Relaxed structures from a DFT study of these cases:
- an O vacancy with Mg in place of Hf beside it near the interface of amorphous HfO2 on amorphous In2O3
- an O vacancy near the interface of amorphous HfO2 on amorphous In2O3

They can include metastable forms and reference structures, such as a clean host or a free molecule. Learned potentials proposed many of the starting structures, and made any amorphous part.

A periodic cell (Hf39In52MgO157), relaxed in r2SCAN:
249
Lattice="11 0 0 0 11 0 0 0 26.2338" pbc="T T T"
O 10.901 9.531 0.039
Hf 5.414 5.61 0.213
Hf 7.694 8.215 0.214
O 5.848 9.552 0.236
O 9.501 7.221 0.308
O 1.074 0.887 0.537
O 10.892 4.619 0.474
In 9.798 0.242 0.627
O 3.751 6.598 0.55
O 7.714 0.902 0.737
In 1.698 5.764 0.784
O 2.67 3.749 0.984
O 2.801 9.756 1.13
In 0.734 2.915 1.337
In 5.706 0.427 1.362
In 4.329 8.393 1.479
O 3.763 1.359 1.575
O 6.422 7.386 1.699
O 8.656 9.417 1.67
O 9.889 2.01 1.849
In 10.675 8.424 1.937
In 7.92 2.91 1.996
O 5.489 4.745 2.015
O 1.472 7.412 2.189
In 2.12 0.224 2.445
O 6.076 2.12 2.606
In 4.164 3.173 2.656
O 1.013 4.901 2.885
O 8.168 4.743 3.078
O 0.173 10.288 3.098
O 5.573 10.217 3.166
O 1.354 2.038 3.251
In 7.405 9.175 3.285
In 6.391 6.005 3.421
O 4.219 7.546 3.452
In 10.095 5.388 3.555
O 9.907 7.488 3.702
In 10.276 1.458 3.863
In 2.322 6.546 3.869
O 8.238 2.005 4.043
O 3.475 4.581 4.171
O 2.687 10.603 4.447
In 6.323 0.988 4.506
O 7.069 7.615 4.519
O 4.325 2.061 4.594
In 1.538 3.685 4.628
O 10.396 3.485 4.67
In 4.222 9.094 4.887
O 7.865 10.436 4.88
In 0.814 9.705 5.078
In 8.259 3.647 5.407
O 6.365 5.058 5.389
O 2.214 8.133 5.386
O 1.262 5.649 5.597
In 8.896 7.563 5.605
O 10.684 0.541 5.667
O 9.213 5.535 5.676
In 4.762 3.755 5.791
In 3.191 0.95 6.047
O 5.104 10.739 6.096
O 6.667 2.441 6.15
O 1.807 2.636 6.406
O 10.332 8.926 6.433
In 8.965 10.619 6.595
O 4.608 7.938 6.663
In 10.734 4.978 7.021
In 5.996 6.338 7.133
In 2.602 6.769 7.063
O 7.562 7.888 7.188
O 4.149 5.214 7.252
O 4.192 2.354 7.442
O 9.633 3.127 7.394
O 1.88 10.936 7.424
In 0.314 1.621 7.501
In 5.997 1.366 7.778
In 5.789 9.326 7.84
O 7.407 10.79 8.007
O 1.539 5.064 8.159
O 10.111 0.1 8.339
O 10.107 6.517 8.323
In 2.948 3.644 8.515
In 0.258 9.192 8.477
O 7.259 5.138 8.593
O 1.717 7.715 8.711
O 4.732 10.916 8.906
In 8.245 7.127 9.067
O 5.915 7.622 9.096
O 1.507 2.182 9.321
In 8.668 3.44 9.313
In 2.682 0.365 9.4
O 6.62 2.371 9.519
O 9.509 8.826 9.686
In 0.658 6.037 9.785
O 10.41 4.333 9.969
In 8.698 10.798 9.989
O 3.999 4.15 10.209
In 5.996 4.445 10.169
O 1.259 10.09 10.156
O 9.343 1.778 10.614
In 5.644 0.752 10.743
O 6.804 9.994 10.724
In 0.354 2.88 11.098
In 5.69 7.965 11.121
O 3.647 0.913 11.212
O 7.878 7.181 11.177
O 7.786 4.171 11.289
O 3.576 7.47 11.449
In 1.984 8.671 11.421
O 1.621 4.842 11.501
O 0.394 7.259 11.492
O 5.694 5.86 11.732
In 9.562 8.196 11.812
In 3.631 5.351 12.043
O 9.119 10.205 12.118
O 6.726 1.188 12.421
In 8.33 2.526 12.449
O 1.07 1.723 12.746
In 7.691 5.713 12.744
In 3.159 1.986 12.909
O 10.204 3.693 12.871
In 0.258 5.509 13.028
O 5.644 8.855 12.992
O 4.449 3.54 13.086
O 1.26 9.647 13.103
In 7.135 10.269 13.155
O 9.501 6.768 13.441
In 10.529 10.796 13.559
O 9.349 1.498 14.002
O 7.245 3.407 14.201
O 3.999 5.905 14.16
O 1.508 4.069 14.29
Mg 5.266 7.527 14.356
O 3.804 0.766 14.456
O 6.604 5.971 14.498
Hf 0.193 2.64 14.588
O 9.346 9.351 14.628
Hf 5.373 4.173 14.797
O 0.885 6.514 14.755
In 2.314 10.296 14.769
O 7.007 0.226 15.079
O 0.656 0.586 15.197
Hf 10.446 7.829 15.395
O 6.89 8.408 15.387
Hf 7.996 2.058 15.623
Hf 2.507 5.529 15.569
O 9.67 3.489 15.68
O 1.146 8.864 15.799
O 3.601 3.777 15.932
Hf 4.919 0.543 16.212
O 5.912 2.477 16.233
O 3.753 9.79 16.239
O 9.199 6.289 16.255
Hf 7.216 6.74 16.46
O 3.392 7.069 16.512
Hf 8.056 9.842 16.463
O 9.214 0.624 16.587
O 0.899 2.503 16.64
O 5.787 5.24 16.681
O 9.785 8.813 17.074
Hf 9.396 4.554 17.345
Hf 0.128 0.8 17.41
O 1.788 5.004 17.42
Hf 2.442 8.535 17.357
O 6.31 10.685 17.421
O 8.038 3.059 17.52
O 3.59 1.114 17.587
Hf 2.597 3.09 17.657
O 7.316 8.242 17.79
Hf 6.278 3.901 18.03
O 0.806 7.41 18.134
O 1.244 10.267 18.132
O 7.712 5.505 18.292
O 4.441 3.358 18.569
O 10.646 4.42 18.826
O 8.548 10.191 18.863
O 1.51 1.646 18.973
O 10.074 1.557 19.031
Hf 10.287 8.622 19.043
Hf 6.573 9.668 19.14
Hf 1.289 5.79 19.342
O 3.218 8.995 19.262
Hf 2.904 0.121 19.413
O 2.154 3.849 19.658
O 3.235 6.155 19.692
O 5.813 7.918 19.703
O 4.976 10.824 19.832
O 9.122 7.244 19.88
Hf 0.259 2.911 20.147
O 6.142 4.496 20.073
Hf 7.178 6.43 20.203
Hf 8.956 0.556 20.428
Hf 4.101 3.716 20.521
O 10.543 10.014 20.474
O 7.227 1.821 20.579
O 0.535 7.549 20.635
Hf 4.024 7.601 20.658
O 3.652 1.721 20.818
O 7.168 10.28 21.072
O 0.32 4.967 21.182
O 9.607 2.485 21.338
O 8.434 5.173 21.317
O 2.012 10.715 21.261
Hf 5.616 0.813 21.484
O 5.486 6.519 21.65
Hf 7.475 3.496 21.831
Hf 9.915 6.573 21.852
Hf 0.899 9.134 21.88
O 1.1 2.482 22.019
O 3.195 4.718 22.004
O 7.821 7.621 21.97
O 5.394 2.888 22.122
O 2.796 8.013 22.197
O 9.266 0.168 22.412
O 10.023 8.545 22.702
O 4.306 10.931 22.717
Hf 2.525 1.091 22.818
Hf 8.033 9.579 22.899
Hf 1.321 4.482 23.025
Hf 10.257 1.783 23.277
O 6.533 4.729 23.297
O 0.582 6.463 23.253
Hf 6.617 6.751 23.418
O 8.247 2.754 23.492
O 6.807 0.297 23.561
Hf 4.472 4.416 23.6
O 6.184 8.79 23.673
O 0.839 0.538 23.761
O 3.033 2.833 23.821
O 9.106 6.309 23.897
O 1.172 8.994 23.938
O 10.771 3.658 24.028
O 4.683 6.395 24.197
Hf 2.662 7.295 24.173
O 2.531 5.234 24.474
Hf 5.062 10.316 24.536
Hf 10.458 7.878 24.742
O 3.162 0.457 24.845
O 8.594 9.066 24.827
O 9.397 1.133 25.026
O 3.545 8.943 24.977
Hf 7.454 1.765 25.083
In 9.377 4.74 25.294
O 4.948 3.913 25.523
O 6.936 6.569 25.507
O 5.485 1.18 25.559
Hf 1.803 10.155 25.576
O 1.225 7.291 25.672
In 3.541 2.289 25.865
O 7.864 3.571 26.155

A periodic cell (Hf39In52MgO157, charge +1, net moment 1 μB), relaxed in r2SCAN:
249
Lattice="11 0 0 0 11 0 0 0 26.2338" pbc="T T T"
O 10.908 9.524 0.03
Hf 5.434 5.606 0.239
Hf 7.71 8.205 0.229
O 5.859 9.538 0.231
O 9.518 7.221 0.312
O 1.081 0.877 0.534
O 10.922 4.61 0.455
In 9.818 0.247 0.622
O 3.768 6.589 0.552
O 7.73 0.895 0.726
In 1.714 5.763 0.784
O 2.69 3.743 0.982
O 2.813 9.745 1.128
In 0.752 2.914 1.345
In 5.723 0.416 1.359
In 4.342 8.384 1.49
O 3.777 1.346 1.57
O 6.425 7.353 1.685
O 8.662 9.412 1.678
O 9.903 2.01 1.848
In 10.685 8.423 1.946
In 7.933 2.907 2.001
O 5.504 4.731 2.028
O 1.481 7.407 2.188
In 2.133 0.216 2.447
O 6.088 2.109 2.599
In 4.173 3.16 2.659
O 1.016 4.893 2.881
O 8.183 4.742 3.077
O 0.184 10.285 3.1
O 5.592 10.212 3.167
O 1.369 2.032 3.255
In 7.429 9.184 3.305
In 6.409 5.996 3.43
O 4.226 7.545 3.462
In 10.105 5.392 3.569
O 9.915 7.495 3.716
In 10.287 1.455 3.865
In 2.329 6.542 3.873
O 8.247 2 4.042
O 3.481 4.572 4.173
In 6.331 0.986 4.507
O 7.075 7.614 4.522
O 2.695 10.596 4.451
O 4.339 2.051 4.596
In 1.544 3.683 4.632
O 10.404 3.482 4.677
In 4.228 9.088 4.902
O 7.862 10.438 4.909
In 0.816 9.702 5.085
In 8.27 3.638 5.413
O 6.372 5.05 5.395
O 2.216 8.131 5.394
O 1.261 5.65 5.595
In 8.894 7.563 5.624
O 10.684 0.537 5.673
O 9.212 5.535 5.679
In 4.769 3.749 5.791
In 3.198 0.945 6.049
O 5.109 10.728 6.116
O 6.681 2.428 6.157
O 1.816 2.638 6.415
O 10.33 8.928 6.448
In 8.963 10.623 6.617
O 4.601 7.931 6.688
In 10.732 4.986 7.023
In 5.993 6.332 7.134
In 2.6 6.772 7.071
O 7.543 7.884 7.198
O 4.147 5.21 7.251
O 4.2 2.35 7.443
O 9.634 3.131 7.396
O 1.884 10.934 7.428
In 0.316 1.622 7.499
In 6.002 1.357 7.781
In 5.774 9.317 7.868
O 7.41 10.777 8.06
O 1.536 5.072 8.159
O 10.09 6.524 8.332
O 10.113 0.108 8.351
In 2.945 3.644 8.498
In 0.248 9.192 8.486
O 7.252 5.146 8.593
O 1.716 7.718 8.735
O 4.741 10.925 8.929
In 8.221 7.133 9.084
O 5.921 7.651 9.16
O 1.51 2.184 9.323
In 8.667 3.453 9.308
In 2.681 0.363 9.4
O 6.621 2.379 9.523
O 9.486 8.838 9.695
In 0.646 6.041 9.781
O 10.41 4.334 9.972
In 8.687 10.809 9.998
O 3.995 4.149 10.198
In 5.995 4.45 10.166
O 1.246 10.099 10.162
O 9.335 1.787 10.618
In 5.633 0.797 10.756
O 6.764 10.008 10.843
In 0.359 2.88 11.088
O 3.632 0.894 11.225
O 7.872 7.192 11.203
In 5.7 7.977 11.213
O 7.793 4.206 11.289
In 1.969 8.682 11.419
O 1.62 4.856 11.496
O 0.384 7.261 11.497
O 3.59 7.526 11.572
O 5.684 5.851 11.732
In 9.557 8.21 11.81
In 3.63 5.346 12.019
O 9.122 10.22 12.126
O 6.715 1.245 12.439
In 8.338 2.562 12.436
O 1.062 1.725 12.748
In 7.653 5.742 12.766
In 3.151 1.998 12.9
O 10.217 3.707 12.873
In 0.247 5.53 13.014
O 4.484 3.51 13.059
O 1.216 9.637 13.117
In 7.122 10.312 13.134
O 5.758 8.75 13.182
O 9.493 6.807 13.466
In 10.507 10.811 13.569
O 9.349 1.529 14.001
O 3.982 5.823 14.125
O 7.276 3.496 14.2
O 1.529 4.077 14.266
O 3.804 0.777 14.442
O 6.569 6.054 14.529
Hf 0.204 2.658 14.576
Mg 4.967 7.554 14.586
O 9.265 9.369 14.666
Hf 5.354 4.176 14.774
O 0.861 6.496 14.775
In 2.303 10.325 14.752
O 7.045 0.256 15.08
O 0.644 0.6 15.201
Hf 10.439 7.839 15.381
Hf 2.498 5.51 15.539
Hf 8.004 2.112 15.601
O 6.682 8.467 15.566
O 9.694 3.518 15.682
O 1.141 8.873 15.781
O 3.607 3.761 15.915
Hf 4.935 0.566 16.197
O 5.931 2.5 16.202
O 9.199 6.294 16.241
O 3.762 9.821 16.211
O 3.473 7.173 16.267
Hf 7.209 6.661 16.426
Hf 8.136 9.958 16.483
O 9.249 0.687 16.597
O 0.938 2.537 16.626
O 5.762 5.226 16.688
O 9.803 8.813 17.074
Hf 9.415 4.568 17.348
Hf 2.467 8.539 17.309
Hf 0.185 0.835 17.412
O 1.885 5.059 17.428
O 6.336 10.771 17.432
O 8.055 3.079 17.517
O 3.622 1.133 17.584
O 7.252 8.315 17.601
Hf 2.631 3.106 17.66
Hf 6.292 3.901 18.038
O 0.854 7.423 18.123
O 1.319 10.289 18.08
O 7.699 5.538 18.264
O 4.468 3.352 18.577
O 10.695 4.436 18.796
O 8.541 10.182 18.817
O 10.103 1.563 19.025
O 1.538 1.662 18.962
Hf 10.309 8.607 19.038
Hf 6.556 9.702 19.124
O 3.274 9.008 19.194
Hf 2.932 0.123 19.399
Hf 1.33 5.806 19.354
O 5.876 7.901 19.607
O 2.189 3.864 19.657
O 3.264 6.209 19.674
O 9.087 7.276 19.839
O 4.994 10.811 19.861
Hf 0.282 2.924 20.146
O 6.17 4.481 20.087
Hf 7.181 6.414 20.246
Hf 8.976 0.554 20.409
O 10.558 10.015 20.443
Hf 4.131 3.679 20.537
O 7.245 1.807 20.569
O 0.526 7.544 20.62
Hf 4.066 7.648 20.629
O 3.672 1.708 20.825
O 7.201 10.257 21.047
O 0.347 4.961 21.169
O 2.027 10.706 21.231
O 9.623 2.48 21.327
O 8.489 5.151 21.288
Hf 5.659 0.797 21.531
O 5.51 6.579 21.62
Hf 7.508 3.485 21.819
Hf 9.935 6.566 21.858
Hf 0.916 9.136 21.876
O 1.124 2.479 22
O 3.235 4.716 21.992
O 7.852 7.589 21.983
O 5.426 2.859 22.14
O 2.805 8.02 22.157
O 9.277 0.164 22.39
O 10.038 8.546 22.694
O 4.303 10.909 22.713
Hf 2.541 1.083 22.809
Hf 8.055 9.572 22.889
Hf 1.35 4.47 23.016
O 6.541 4.753 23.239
O 0.614 6.46 23.23
Hf 10.271 1.774 23.268
Hf 6.618 6.765 23.438
O 6.805 0.309 23.513
O 8.265 2.765 23.494
Hf 4.492 4.411 23.608
O 6.191 8.804 23.641
O 0.846 0.523 23.728
O 3.045 2.828 23.812
O 9.148 6.296 23.899
O 1.189 8.988 23.928
O 10.797 3.646 24.011
Hf 2.669 7.29 24.148
O 4.689 6.4 24.17
O 2.553 5.23 24.461
Hf 5.065 10.304 24.535
Hf 10.472 7.874 24.745
O 3.166 0.453 24.843
O 8.589 9.043 24.817
O 9.403 1.115 25.007
O 3.555 8.934 24.963
Hf 7.466 1.766 25.082
In 9.404 4.72 25.286
O 5.501 1.166 25.546
O 4.976 3.911 25.523
O 6.947 6.562 25.501
Hf 1.817 10.142 25.582
O 1.244 7.285 25.659
In 3.557 2.284 25.863
O 7.884 3.561 26.151

A periodic cell (Hf39In52MgO157, charge +1, net moment 1 μB), relaxed in r2SCAN:
249
Lattice="11 0 0 0 11 0 0 0 26.2338" pbc="T T T"
O 10.892 9.516 0.028
Hf 5.419 5.601 0.24
Hf 7.694 8.192 0.228
O 5.841 9.53 0.233
O 9.502 7.213 0.313
O 1.063 0.872 0.533
O 10.905 4.601 0.45
O 3.749 6.582 0.547
In 9.802 0.239 0.625
O 7.714 0.886 0.726
In 1.696 5.757 0.79
O 2.672 3.738 0.982
O 2.796 9.745 1.123
In 0.734 2.907 1.34
In 5.706 0.412 1.359
In 4.319 8.377 1.487
O 3.76 1.343 1.57
O 6.401 7.338 1.676
O 8.644 9.403 1.676
O 9.882 2.007 1.848
In 10.67 8.419 1.944
In 7.914 2.908 2.003
O 5.486 4.726 2.03
O 1.471 7.41 2.185
In 2.114 0.214 2.445
O 6.07 2.106 2.598
In 4.154 3.158 2.66
O 0.996 4.899 2.88
O 8.163 4.745 3.075
O 0.165 10.285 3.095
O 5.574 10.215 3.172
O 1.35 2.034 3.251
In 7.415 9.193 3.307
In 6.389 5.997 3.431
O 4.209 7.549 3.465
In 10.084 5.396 3.57
O 9.907 7.5 3.722
In 10.268 1.464 3.867
In 2.31 6.548 3.876
O 8.227 2.008 4.047
O 3.461 4.576 4.171
In 6.309 0.993 4.511
O 7.062 7.618 4.515
O 2.675 10.602 4.453
O 4.321 2.058 4.599
In 1.525 3.689 4.628
O 10.384 3.488 4.678
In 4.21 9.095 4.906
O 7.84 10.446 4.913
In 0.792 9.706 5.081
In 8.249 3.644 5.419
O 6.351 5.058 5.399
O 2.197 8.138 5.396
O 1.242 5.656 5.595
In 8.874 7.569 5.627
O 10.663 0.541 5.671
O 9.192 5.542 5.679
In 4.745 3.758 5.795
In 3.175 0.952 6.052
O 5.085 10.737 6.124
O 6.66 2.435 6.162
O 1.795 2.64 6.406
O 10.308 8.937 6.45
In 8.939 10.632 6.622
O 4.581 7.939 6.696
In 10.713 4.998 7.023
In 5.974 6.34 7.144
In 2.58 6.784 7.075
O 7.521 7.894 7.199
O 4.129 5.221 7.255
O 9.613 3.147 7.401
O 1.86 10.946 7.435
In 0.295 1.637 7.496
O 4.174 2.362 7.45
In 5.978 1.369 7.788
In 5.747 9.326 7.884
O 7.385 10.786 8.069
O 1.518 5.083 8.159
O 10.086 0.128 8.35
O 10.066 6.528 8.338
In 2.936 3.666 8.518
In 0.235 9.218 8.48
O 7.234 5.16 8.604
O 1.695 7.735 8.737
O 4.715 10.939 8.939
In 8.2 7.154 9.09
O 5.91 7.666 9.18
O 1.486 2.208 9.32
In 8.647 3.469 9.314
In 2.659 0.395 9.406
O 6.597 2.394 9.528
O 9.473 8.857 9.693
In 0.63 6.048 9.782
O 10.392 4.346 9.988
In 8.661 10.821 10.001
O 3.974 4.19 10.216
In 5.973 4.468 10.178
O 1.222 10.129 10.158
O 9.312 1.798 10.621
In 5.602 0.812 10.762
O 6.727 10.011 10.853
In 0.336 2.886 11.093
O 3.605 0.954 11.228
O 7.868 7.227 11.213
In 5.676 7.996 11.248
O 7.777 4.215 11.296
In 1.946 8.697 11.393
O 1.621 4.875 11.51
O 0.376 7.27 11.486
O 3.569 7.553 11.556
O 5.682 5.879 11.737
In 9.563 8.231 11.809
In 3.629 5.405 12.062
O 9.09 10.229 12.128
O 6.693 1.247 12.434
In 8.316 2.564 12.444
O 1.043 1.736 12.745
In 7.663 5.771 12.744
In 3.122 2.071 12.904
O 10.198 3.72 12.886
In 0.247 5.535 13.017
O 4.463 3.577 13.069
O 1.173 9.636 13.095
In 7.088 10.312 13.127
O 5.692 8.782 13.228
O 9.514 6.83 13.468
In 10.469 10.802 13.582
O 9.337 1.526 14.003
O 7.24 3.403 14.204
O 4.014 5.918 14.187
O 1.537 4.062 14.264
O 3.762 0.834 14.441
O 6.689 5.934 14.549
Hf 0.187 2.657 14.575
O 9.237 9.35 14.671
In 2.285 10.346 14.701
Hf 5.376 4.199 14.779
O 0.87 6.488 14.784
Mg 4.742 7.884 14.824
O 7.027 0.236 15.081
O 0.625 0.595 15.193
Hf 10.435 7.824 15.377
Hf 2.509 5.494 15.543
Hf 7.991 2.092 15.613
O 6.641 8.427 15.57
O 9.677 3.507 15.69
O 1.14 8.885 15.757
O 3.61 3.754 15.917
O 3.854 9.669 15.965
Hf 4.938 0.545 16.151
O 5.915 2.471 16.221
O 9.209 6.294 16.262
Hf 7.197 6.631 16.409
O 3.433 7.127 16.387
Hf 8.125 9.933 16.478
O 9.238 0.661 16.599
O 0.928 2.519 16.622
O 5.735 5.215 16.702
O 9.815 8.821 17.069
Hf 2.417 8.539 17.31
Hf 0.172 0.819 17.404
Hf 9.399 4.558 17.356
O 1.865 5.02 17.426
O 6.304 10.729 17.42
O 3.587 1.021 17.527
O 8.04 3.063 17.525
Hf 2.623 3.086 17.644
O 7.276 8.296 17.599
Hf 6.269 3.87 18.034
O 0.853 7.413 18.11
O 1.302 10.276 18.079
O 7.683 5.515 18.262
O 4.461 3.253 18.58
O 10.682 4.418 18.8
O 8.53 10.17 18.817
O 10.102 1.542 19.025
O 1.542 1.648 18.953
Hf 10.288 8.595 19.035
Hf 6.548 9.684 19.117
O 3.274 9.007 19.169
Hf 1.323 5.784 19.346
Hf 2.929 0.111 19.405
O 2.185 3.848 19.65
O 5.862 7.884 19.591
O 3.251 6.196 19.673
O 9.071 7.258 19.834
O 4.988 10.798 19.864
Hf 0.279 2.905 20.143
O 6.138 4.465 20.078
Hf 7.164 6.397 20.234
Hf 8.967 0.54 20.41
O 10.544 9.996 20.441
Hf 4.121 3.651 20.535
O 7.236 1.792 20.57
O 0.511 7.526 20.606
Hf 4.055 7.638 20.618
O 3.655 1.683 20.837
O 7.192 10.241 21.046
O 0.34 4.943 21.164
O 2.011 10.684 21.232
O 9.616 2.463 21.324
O 8.472 5.134 21.278
Hf 5.653 0.776 21.537
O 5.494 6.572 21.611
Hf 7.495 3.469 21.819
Hf 9.92 6.548 21.851
Hf 0.903 9.113 21.871
O 1.115 2.461 21.998
O 3.225 4.692 21.986
O 7.837 7.572 21.978
O 5.415 2.84 22.139
O 2.792 8.005 22.148
O 9.268 0.148 22.391
O 10.023 8.527 22.688
O 4.29 10.89 22.714
Hf 2.531 1.066 22.81
Hf 8.043 9.556 22.886
Hf 1.339 4.455 23.011
O 6.524 4.742 23.23
O 0.604 6.449 23.218
Hf 10.261 1.759 23.268
Hf 6.6 6.755 23.432
O 6.792 0.297 23.51
O 8.254 2.755 23.493
Hf 4.477 4.399 23.606
O 6.178 8.793 23.64
O 0.836 0.512 23.737
O 3.033 2.814 23.812
O 9.139 6.28 23.896
O 1.173 8.975 23.924
O 10.787 3.633 24.007
Hf 2.653 7.278 24.144
O 4.673 6.391 24.162
O 2.541 5.218 24.452
Hf 5.051 10.291 24.538
Hf 10.456 7.861 24.743
O 3.156 0.444 24.844
O 8.575 9.029 24.814
O 9.39 1.104 25.008
O 3.538 8.924 24.961
Hf 7.453 1.755 25.083
In 9.391 4.703 25.28
O 5.488 1.157 25.545
O 4.962 3.904 25.522
O 6.933 6.552 25.494
Hf 1.799 10.136 25.575
O 1.226 7.267 25.654
In 3.543 2.277 25.863
O 7.869 3.55 26.149

A periodic cell (Hf39In52MgO157, charge +2), relaxed in r2SCAN:
249
Lattice="11 0 0 0 11 0 0 0 26.2338" pbc="T T T"
O 10.886 9.518 0.022
Hf 7.7 8.192 0.238
O 5.843 9.52 0.227
Hf 5.453 5.587 0.284
O 9.507 7.208 0.306
O 10.937 4.606 0.447
O 1.066 0.866 0.54
In 9.813 0.252 0.624
O 3.783 6.567 0.557
O 7.72 0.892 0.726
In 1.723 5.76 0.764
O 2.693 3.734 0.987
O 2.804 9.732 1.123
In 5.716 0.4 1.364
In 0.751 2.916 1.362
In 4.333 8.37 1.496
O 3.769 1.33 1.572
O 6.423 7.308 1.673
O 8.651 9.402 1.677
O 9.895 2.013 1.851
In 10.68 8.413 1.948
In 7.923 2.901 2.018
O 5.513 4.702 2.057
O 1.477 7.391 2.18
In 2.124 0.203 2.45
O 6.081 2.089 2.605
In 4.163 3.138 2.671
O 1.009 4.877 2.883
O 8.184 4.737 3.082
O 0.176 10.273 3.096
O 5.59 10.191 3.165
O 1.365 2.02 3.262
In 7.439 9.184 3.32
In 6.413 5.986 3.448
O 4.224 7.531 3.464
In 10.105 5.388 3.58
O 9.911 7.494 3.723
In 10.282 1.452 3.87
In 2.324 6.528 3.869
O 8.241 1.993 4.048
O 3.475 4.558 4.178
In 6.323 0.976 4.514
O 7.071 7.612 4.526
O 2.688 10.583 4.453
O 4.334 2.037 4.603
In 1.539 3.674 4.638
O 10.399 3.474 4.69
In 4.221 9.074 4.907
O 7.854 10.437 4.922
In 0.806 9.687 5.082
In 8.266 3.628 5.42
O 6.367 5.039 5.404
O 2.21 8.118 5.393
O 1.252 5.643 5.594
In 8.887 7.556 5.636
O 10.681 0.526 5.674
O 9.201 5.53 5.681
In 4.763 3.737 5.797
In 3.191 0.93 6.053
O 5.102 10.714 6.122
O 6.676 2.419 6.163
O 1.814 2.628 6.421
O 10.322 8.921 6.455
In 8.959 10.62 6.625
O 4.589 7.919 6.699
In 10.724 4.98 7.018
In 5.981 6.322 7.133
In 2.59 6.765 7.073
O 7.523 7.877 7.204
O 4.138 5.199 7.255
O 4.193 2.337 7.448
O 9.626 3.126 7.398
O 1.876 10.92 7.434
In 0.311 1.616 7.497
In 5.996 1.347 7.785
In 5.764 9.307 7.877
O 7.407 10.769 8.074
O 1.523 5.065 8.159
O 10.073 6.519 8.329
O 10.111 0.105 8.355
In 2.936 3.638 8.492
In 0.248 9.192 8.484
O 7.238 5.144 8.595
O 1.712 7.711 8.746
O 4.741 10.919 8.937
In 8.204 7.13 9.087
O 5.914 7.658 9.193
O 1.506 2.178 9.326
In 8.653 3.456 9.296
In 2.676 0.352 9.396
O 6.612 2.379 9.527
O 9.476 8.835 9.693
In 0.627 6.04 9.773
O 10.39 4.337 9.98
In 8.682 10.807 9.993
O 3.984 4.15 10.197
In 5.983 4.454 10.166
O 1.238 10.094 10.17
O 9.328 1.787 10.61
In 5.628 0.804 10.758
O 6.756 10.013 10.875
In 0.351 2.881 11.073
O 3.626 0.861 11.227
O 7.868 7.183 11.213
O 7.782 4.212 11.286
In 5.704 7.986 11.252
In 1.963 8.677 11.422
O 1.608 4.855 11.492
O 0.373 7.254 11.501
O 3.593 7.546 11.658
O 5.672 5.846 11.753
In 9.55 8.213 11.795
In 3.613 5.341 12.008
O 9.122 10.218 12.131
In 8.335 2.563 12.409
O 6.697 1.266 12.455
O 1.043 1.729 12.741
In 7.639 5.737 12.77
In 3.133 1.973 12.88
O 10.201 3.719 12.877
In 0.235 5.541 13.003
O 4.458 3.488 13.052
O 1.194 9.624 13.129
In 7.127 10.328 13.125
O 5.821 8.725 13.253
O 9.473 6.84 13.485
In 10.494 10.811 13.576
O 9.326 1.529 13.985
O 3.966 5.794 14.127
O 7.27 3.549 14.196
O 1.504 4.1 14.264
O 3.772 0.773 14.44
O 6.545 6.11 14.537
Hf 0.196 2.664 14.556
Mg 4.901 7.535 14.566
O 9.25 9.407 14.715
Hf 5.307 4.165 14.757
O 0.848 6.526 14.76
In 2.267 10.313 14.758
O 7.048 0.253 15.084
O 0.638 0.624 15.201
Hf 10.375 7.81 15.366
Hf 2.465 5.52 15.53
Hf 7.972 2.136 15.553
O 9.679 3.463 15.687
O 6.666 8.509 15.849
O 1.023 8.908 15.832
O 3.588 3.773 15.919
Hf 4.896 0.588 16.186
O 5.899 2.496 16.157
O 9.194 6.155 16.177
O 3.427 7.213 16.209
O 3.722 9.83 16.209
Hf 7.231 6.55 16.398
Hf 8.169 10.063 16.528
O 9.277 0.701 16.592
O 0.945 2.577 16.618
O 5.769 5.181 16.676
O 9.515 8.567 17.095
O 6.638 8.286 17.339
Hf 2.425 8.551 17.302
Hf 0.212 0.881 17.414
Hf 9.416 4.503 17.356
O 1.881 5.09 17.431
O 6.329 10.835 17.431
O 8.024 3.04 17.508
O 3.595 1.143 17.581
Hf 2.625 3.14 17.666
Hf 6.286 3.877 18.058
O 0.818 7.436 18.123
O 1.289 10.306 18.088
O 7.698 5.526 18.247
O 4.464 3.338 18.587
O 10.699 4.435 18.804
O 8.467 10.132 18.758
O 10.09 1.56 19.018
O 1.528 1.693 18.962
Hf 10.263 8.57 19.029
O 3.3 9.046 19.149
Hf 6.464 9.773 19.133
Hf 2.906 0.149 19.409
Hf 1.317 5.819 19.366
O 5.954 7.914 19.547
O 3.244 6.266 19.649
O 2.19 3.889 19.663
O 9.052 7.265 19.837
O 4.961 10.844 19.903
O 6.161 4.478 20.094
Hf 0.27 2.933 20.163
Hf 7.171 6.404 20.277
Hf 8.957 0.554 20.407
O 10.495 9.999 20.414
O 7.221 1.81 20.56
Hf 4.119 3.669 20.553
O 0.488 7.539 20.61
Hf 4.067 7.69 20.599
O 3.637 1.719 20.847
O 7.194 10.264 21.027
O 0.338 4.954 21.176
O 1.979 10.717 21.215
O 9.603 2.464 21.32
O 8.499 5.133 21.279
Hf 5.658 0.81 21.592
O 5.494 6.631 21.578
Hf 7.499 3.484 21.82
Hf 9.927 6.551 21.877
Hf 0.886 9.137 21.864
O 1.109 2.484 22.002
O 3.231 4.725 21.993
O 7.843 7.568 22
O 2.786 8.041 22.104
O 5.415 2.851 22.162
O 9.258 0.163 22.381
O 10.021 8.544 22.691
O 4.267 10.903 22.714
Hf 2.516 1.083 22.819
Hf 8.044 9.566 22.886
Hf 1.345 4.46 23.027
O 6.511 4.784 23.193
O 0.636 6.47 23.209
Hf 10.249 1.776 23.277
Hf 6.565 6.789 23.444
O 6.776 0.325 23.488
O 8.241 2.773 23.499
Hf 4.473 4.415 23.624
O 6.163 8.827 23.607
O 0.819 0.529 23.729
O 3.022 2.831 23.815
O 9.182 6.287 23.907
O 1.175 8.997 23.907
O 10.78 3.648 24.007
O 4.644 6.422 24.11
Hf 2.642 7.292 24.111
O 2.538 5.23 24.474
Hf 5.036 10.298 24.541
Hf 10.462 7.878 24.747
O 3.143 0.453 24.848
O 8.558 9.027 24.807
O 3.535 8.929 24.944
O 9.377 1.109 25.004
Hf 7.447 1.779 25.097
In 9.404 4.724 25.307
O 5.488 1.156 25.547
O 4.982 3.913 25.524
O 6.921 6.563 25.482
O 1.243 7.299 25.649
Hf 1.802 10.13 25.588
In 3.55 2.279 25.871
O 7.872 3.567 26.161
